When HF2⁻-mediated Si–Ge bond scission in the SiGe model cluster Si(OH)F2-GeH3 in water (extra explicit waters: 3, etchant: 1 M, mechanism: associative) is calculated with ωB97M-V/SMD//B3LYP-D4 (remark: this method missed its lab check), the ΔG(INT4) vs. separated reactants, bond cleaved and new group bound to the center, 25 °C is 0.2 kJ/mol and the Gibbs free energy of the product complex relative to the separated reactants at 25 °C is -122.3 kJ/mol.